DFT results

At the ωB97M-V//ωB97X-D3(BJ) level, the gas-phase dissociation Ir(MeCp)(C2H4)⁻ → Ir(MeCp)⁻ + C2H4 (remark: not checked against measurements) shows an energy change on dissociation at 0 K of 2.72 eV. According to PBE0-D3(BJ), the gas-phase reaction SnMe(NMe2)3 → SnMe(NMe2)2 + NMe2 has an interatomic distance from tin to the nitrogen atom of the leaving ligand in the reactant of 2.029 angstrom, a total Mayer-Wiberg bond order to the leaving ligand of 0.77, a relaxed force constant of the breaking bond of 253 N/m, a Σq_Bader over the atoms of the leaving ligand, reactant state of -0.56 e and an electronic dissociation energy with fragments kept at their geometries in the reactant of 262 kJ/mol. At the DFT (r2SCAN) level, substitutional hydrogen on an oxygen site, H_O, in amorphous indium gallium zinc oxide (In:Ga:Zn = 1:4:1) (total charge 0, r(H–Ga) = 1.68 Å, r(H–In) = 2.02 Å, r(H···O) = 2.60 Å to the nearest O) (remark: a learned potential made the glass) shows a net Bader charge of H of -0.44 e. According to DFT (r2SCAN), the F_O-H_i associate in theta-Al2O3 [C2/m, No. 12] (charge 0, at a 3-fold site of O, C1 symmetry, atom: the defect's H, with 2 Al as neighbours) has a largest eigenvalue of the on-site force-constant matrix (all other atoms held fixed) of 14.6 eV/Å², an on-site IFC (intermediate axis, other atoms fixed) of 10.4 eV/Å², a self-force constant along the softest principal axis with the rest of the lattice frozen of 5.16 eV/Å² and a harmonic zero-point energy difference (H minus D) of 87 meV. At the HSE06 on r2SCAN geometries level, an O atom (bonded to 3 In and 1 Zn; 3.35 Å from the defect) at an O vacancy (charge 0; the missing O was bonded to 1 In and 3 Zn; nearest metals In at 1.5 Å, Zn at 1.5 Å, Zn at 2.4 Å, Zn at 2.9 Å and In at 3.5 Å) in amorphous mixed oxide of indium, gallium and zinc in the atomic proportions 5:1:6 (remark: such values missed their lab check; a learned potential made the glass; it may ionize in a larger cell; the sign means little, as η is near 1) shows a ¹⁷O quadrupole coupling constant (C_Q) of 1.60 MHz. According to ωB97X-D3(BJ), gaseous Cu(NMe2)2 (name: bis(dimethylamido)copper) has a center-to-ligand Cu-N separation of 1.784 angstrom and a N–Cu–N interatomic angle of 180 degrees. According to ωB97M-V//ωB97X-D3(BJ), the gas-phase dissociation AlH2(SiMe3)⁻ → AlH(SiMe3)⁻ + H (remark: not checked against measurements) has an energy change on dissociation at 0 K of 2.79 eV. At the DFT (r2SCAN) level, a P_N center in hexagonal GaN (electrically neutral) shows a P off-centering distance d_off of 0.02 angstrom. At the hybrid DFT (HSE06) level, Pb on Si's site in α-quartz SiO2 [P3221] (in its lowest form at each charge) (remark: not checked against measurements) shows a lowest principal value of the force dipole tensor at defect charge q = 0 (positive when it dilates the crystal) of -0.6 eV, a P2 (q = 0), elastic dipole tensor eigenvalue with P1 ≤ P2 ≤ P3 (positive for expansion) of 2.4 eV and a maximum eigenvalue of the elastic dipole tensor Pij for q = 0 (positive = expansive) of 6.8 eV. At the r2SCAN+rVV10//rev-vdW-DF2 level, the Rh(CH2CHCH2)2 + H → Rh(CH2CHCH2) + CH3CHCH2 reaction with all species adsorbed on Al/Rh-terminated RhAl(110) (remark: the same calculation in rev-vdW-DF2 missed its lab check) shows an activation barrier with respect to the separately adsorbed reactants of 0.97 eV. At the PBEsol on r2SCAN+rVV10 geometries level, a shorted capacitor of polar (Pca21) ZrO2 (001) between N-ended MoN(0001) electrodes (8 cation planes thick, NiAs-type MoN strained to fit the film, abrupt single-domain model, polarization counted from cubic fluorite) (remark: not checked against measurements; the electrode is strained by up to 7.6%; an electrode reconstructed) shows an internal electric field along the film normal (positive along the polarization) of 7.7 MV/cm. According to optB88-vdW//rev-vdW-DF2, the surface reaction Ta(N(CH3)2)5(ads) → Ta(N(CH3)2)4(ads) + N(CH3)2(ads) on Al3Ta(110) with Al termination (remark: the same calculation in rev-vdW-DF2 missed its lab check) has a transition-state energy relative to the adsorbed reactant of 0.52 eV and an apparent activation barrier, referenced to the gas-phase reactant of -0.55 eV. At the harmonic transition-state theory on rev-vdW-DF2 level, the reaction H2O* + O* → 2 OH* on Al-terminated Al3Ti(110) (remark: this method missed its lab check on barriers) shows a log10 of the site-normalized forward rate constant in s⁻¹ at unit coverages, 200 °C of 11.2, a log10 of the site-normalized forward rate constant in s⁻¹ at unit coverages, 300 °C of 11.3, a log10 of the site-normalized forward rate constant in s⁻¹ at unit coverages, 400 °C of 11.4 and a base-10 logarithm of the per-site reverse rate constant in s⁻¹ at 300 °C and unit coverages of 10.3. At the r2SCAN+rVV10 level, vacancy-compensated La-doped Pca2₁ Hf0.5Zr0.5O2, La on 12.5% of cation sites and vacancies on 3.12% of O sites (film orientation (111), 0% biaxial strain, Hf14Zr14La4O62 simulation cell, one quasi-random structure) shows an ECN of O of 3.2 and a mean interatomic distance from O to its bonded neighbors of 2.145 angstrom. At the r2SCAN+SOC + Boltzmann transport with a constant mean free path level, PdTa [P4/nmm, No. 129] (r2SCAN-relaxed structure) (remark: the same calculation in r2SCAN missed its lab check; so anisotropic that a polycrystal's value can lie far from the mean) shows a 295 K Hall concentration (unsigned, from the mean Hall coefficient) of 31.7 ×10²² cm⁻³ and a Hall-effect mobility at 295 K per nm of carrier mean free path of 0.164 cm² V⁻¹ s⁻¹. According to ωB97X-D3(BJ), gaseous MgH(OEt)⁻ (doublet, anion of: ethoxohydridomagnesium) has a q_Hirshfeld(Mg) of -0.09 e, a Hirshfeld charge of the lone H atom attached to the central Mg atom of -0.32 e, a Hirshfeld group charge q(OEt) of -0.59 e, an unpaired spin population on magnesium from Hirshfeld analysis of 0.83, an integrated spin density on the monoatomic H ligand of the central Mg (Hirshfeld partitioning) of 0.07 and a Hirshfeld spin population ρs(OEt) of 0.10. According to DFT (r2SCAN), an Ir_i center in 4H-SiC (total magnetic moment 0 μB for q = +3 and 1 μB for q = +2) (remark: one charge is never the lowest (negative U); such values missed their lab check) has a Franck–Condon shift dFC in charge state +3, from the geometry of charge state +2 of 0.48 eV, a HR factor, q = +3, starting at the q = +2 geometry of 9.0, a ħω_eff, charge state q = +3, along the +3/+2 configuration coordinate of 47 meV, a Franck–Condon shift dFC in charge state +2, from the geometry of charge state +3 of 0.32 eV, a HR factor, q = +2, starting at the q = +3 geometry of 6.8 and a ħω_eff, charge state q = +2, along the +3/+2 configuration coordinate of 38 meV. According to ωB97M-V/C-PCM//B3LYP-D4, the aqueous etching reaction in which HF acts with H3PO4 to split the Si–N bond of Si(NH2)2(OH)-NHSiH3 (a model cluster for Si3N4) (reactants plus 3 explicit H2O, preformed etchant complex conc. 1 M, associative mechanism, alt. to lowest path found) (remark: this method missed its lab check; ωB97M-V's Si-N barriers are far below those from measured etch rates) has an activation free energy at 25 °C (largest rise from the reactants or any earlier minimum) of 63.4 kJ/mol. According to HSE06 on r2SCAN geometries, an O atom (bonded to 2 In and 1 Ga; to 3 In and 1 Ga without the defect; 2.72 Å from the defect) at interstitial H (charge -1; as H on metal; nearest metals In at 1.7 Å, In at 2.1 Å, In at 3.1 Å, In at 3.5 Å and Ga at 4.0 Å) in amorphous mixed oxide of indium, gallium and zinc in the atomic proportions 3:1:1 (remark: such values missed their lab check; a learned potential made the glass; usually not the lowest form at this charge; includes a lasting rearrangement of the glass) has a ¹⁷O quadrupole coupling constant (C_Q) of 3.31 MHz. According to binary-encounter-Bethe (BEB) theory on Hartree-Fock orbitals with an ωB97M-V threshold, gaseous Zr(MeCp)Me(OMe) (name: methoxo(methyl)(methylcyclopentadienyl)zirconium) (remark: not checked against measurements; Hartree-Fock's electronic state may differ from DFT's) has a kiz (Maxwellian, Te = 2 eV) of 1.8e-15 m³/s, a kiz (Maxwellian, Te = 3 eV) of 8.9e-15 m³/s, a kiz (Maxwellian, Te = 5 eV) of 4.3e-14 m³/s and a kiz (Maxwellian, Te = 10 eV) of 1.9e-13 m³/s. According to LAK on r2SCAN geometries, an O atom (bonded to 3 In and 1 Ga; 2.93 Å from the defect) at interstitial H (charge +1; as a hydroxyl; nearest metals Ga at 2.3 Å, Ga at 2.3 Å, Zn at 2.5 Å, In at 2.9 Å and In at 3.0 Å) in amorphous InGaZnO4 of low density (5.53 g/cm³) (remark: such values missed their lab check; a learned potential made the glass; includes a lasting rearrangement of the glass) has a ¹⁷O quadrupole coupling constant (C_Q) of 2.78 MHz. At the harmonic transition-state theory on RPBE//rev-vdW-DF2 level, Al(CH3CH(CH2)CH3)2* + TiBr4* → Al(CH3CH(CH2)CH3)2Br* + TiBr3* on the Al-terminated γ-TiAl(110) surface (remark: may include the slab's own magnetism; the program warned about an electronic state; close to its periodic image, so may depend on the cell's size) shows a base-10 logarithm of the per-site reverse rate constant in s⁻¹ at 300 °C and unit coverages of 10.3. According to r2SCAN+rVV10//rev-vdW-DF2, CHC* + O* → C2* + OH* on Rh(211) (remark: the same calculation in rev-vdW-DF2 missed its lab check; the slab's lower magnetic state isn't used) has an activation barrier with respect to the separately adsorbed reactants of 2.11 eV. At the DFT-PBEsol level, a Li_Ta center in WC-type TaN (remark: not checked against measurements) shows a lowest eigenvalue of the elastic dipole tensor (positive for lattice expansion) of -15.4 eV, an intermediate eigenvalue of the elastic dipole tensor (positive for lattice expansion) of -1.4 eV and a largest principal value of the elastic dipole tensor (positive for lattice expansion) of -1.4 eV.